DFT results

Task: estimate the DFT (r2SCAN) result for MnCoGe2 (P21).
Answer: bulk modulus 118 GPa